Formula	Case	Functional	CBM depth below vacuum [eV]
chalcopyrite silver indium selenide	(110) slab, top layer AgInSe$_{2}$, then AgInSe$_{2}$, from the bulk band edges	HSE06	5.02